{"compound": "rhombohedral LiAl3", "space_group": "R-3m, rhombohedral", "method": "PBEsol", "volume per atom [Å³/atom]": 16.3}
{"compound": "orthorhombic KFeOS", "space_group": "Cmcm, orthorhombic", "method": "HSE06", "calculated Eg [eV]": 3.03}
{"compound": "cubic LiTaCoIn", "space_group": "F-43m, cubic", "method": "r2SCAN", "net spin moment [μB/atom]": 0.00}
{"compound": "monoclinic GaRuO4", "space_group": "P21/c, monoclinic", "method": "r2SCAN, quasi-harmonic to first order", "average linear CTE at 300 K (r2SCAN) [×10⁻⁶ K⁻¹]": 5.3, "linear thermal expansivity α averaged from 300 K to 1000 K using the r2SCAN meta-GGA [×10⁻⁶ K⁻¹]": 6.7, "r2SCAN Grüneisen parameter γ at 300 K": 1.16, "r2SCAN thermal pressure coefficient at 300 K [MPa/K]": 3.41}
{"compound": "Rb3Ag2GaS4", "space_group": "Pna21", "method": "r2SCAN+rVV10", "incompressibility [GPa]": 23}
{"compound": "monoclinic KMoOCl5", "space_group": "C2/m, monoclinic", "system": "(010)-oriented surface", "method": "r2SCAN+rVV10", "surface energy per unit area [J m-2]": 0.14}
{"compound": "cubic LiTl2CrF6", "space_group": "Fm-3m, cubic", "method": "HSE06", "remark": "the magnetic order is undecided", "net spin moment [μB/atom]": 0.30}
{"compound": "tetragonal ZnBe2O3", "space_group": "I-4m2, tetragonal", "system": "(116)-oriented surface", "method": "r2SCAN", "ionisation energy [eV]": 6.45}
{"compound": "TlAg4In3S8", "space_group": "P-4m2", "system": "(001) surface", "method": "r2SCAN+rVV10", "ionisation energy [eV]": 5.63}
{"compound": "tetragonal CoRuP", "space_group": "P4/nmm, tetragonal", "method": "r2SCAN", "volume per atom [Å³/atom]": 12.6}
{"compound": "hexagonal InSnBi", "space_group": "P63/mmc, hexagonal", "method": "r2SCAN+rVV10", "incompressibility [GPa]": 48}
{"compound": "tetragonal Ba2Pt2Zn", "space_group": "I4/mmm, tetragonal", "method": "r2SCAN, for the best-conducting or the mean polarisation", "lowest plasmon energy for the most conductive or the average polarisation [eV]": 7.76}
{"compound": "BaRuO4", "space_group": "P21/c", "method": "r2SCAN", "ΔEf [eV/atom]": -1.81}
{"compound": "Si3B3O9N", "space_group": "P-6c2", "method": "G₀W₀@r2SCAN", "calculated lowest direct G₀W₀ quasiparticle gap including SOC [eV]": 8.00, "calculated Eg,dir − Eg (G0W0+SOC) [eV]": 0.00}
{"compound": "rhombohedral As2Se3", "space_group": "R-3m, rhombohedral", "system": "carriers: holes", "method": "HSE06", "HSE06 hole effective mass along the lightest direction [m₀]": 0.35, "maximum effective mass of holes over all directions with the HSE06 hybrid functional [m₀]": 0.37, "assured hole DOS mass mdh calculated with the HSE06 hybrid functional [m₀]": 0.54, "Nv*K* for holes (HSE06)": 6.6, "assured Nv*K* for holes (HSE06)": 1.2, "smallest HSE06 direct gap between the top two valence bands near the band edge [eV]": 0.34}
{"compound": "trigonal Al4Si3N8", "space_group": "P3m1, trigonal", "method": "r2SCAN", "hydrostatic piezoelectric strain constant [pC/N]": 1.0, "algebraically smallest principal piezoelectric strain constant under a polar-axis field [pC/N]": -1.2, "largest shear piezoelectric strain constant [pC/N]": 5.1, "k²_max (thickness-shear mode) [%]": 4.6, "figure of merit for sensing in a substrate-clamped film [GV/m]": 8.5}